Crystal, Symmetry, Case, Theory, Remark, Result
Ta2Mo, P-3m1, "Nb substituting for Ta (next to 6 Mo and 2 Ta), 1 in 24", SCAN+rVV10, -, density of electronic states g(E) within roughly 0.4 eV on either side of the Fermi level 0.956 states/eV per atom
Sn3TiTe8, R-3m, -, SCAN+rVV10, -, density of electronic states g(E) within roughly 0.4 eV on either side of the Fermi level 0.596 states/eV per atom
RuNiCaGe2, I-4m2, "Mo-for-Ru substitution (Mo(Ru)), 1 out of 5", WC, -, density of electronic states g(E) within roughly 0.4 eV on either side of the Fermi level 0.468 states/eV per atom
YRu2Zn2C, P4/mmm, "neutral Y vacancy, 24-atom cell", optB88-vdW, -, density of electronic states g(E) within roughly 0.4 eV on either side of the Fermi level 0.508 states/eV per atom
Ag2Pd9Sc, P4/mmm, -, HSE12s, -, density of electronic states g(E) within roughly 0.4 eV on either side of the Fermi level 0.561 states/eV per atom
Sr2AuZn4Al3, P-4m2, -, WC, -, density of electronic states g(E) within roughly 0.4 eV on either side of the Fermi level 0.431 states/eV per atom
Ni7Ru, Fm-3m, "Mn-for-Ru substitution (Mn(Ru)), 1 out of 4", r²SCAN, -, density of electronic states g(E) within roughly 0.4 eV on either side of the Fermi level 1.002 states/eV per atom; spin polarization near the Fermi level -61.65 %; total spin moment ms of the cell 29.99 Bohr magnetons; largest single-site spin moment (m_max) 3.655 Bohr magnetons
Al3Pt2Ni2Si5, Fmm2, -, GGA-PBEsol, doubtful, density of electronic states g(E) within roughly 0.4 eV on either side of the Fermi level 0.254 states/eV per atom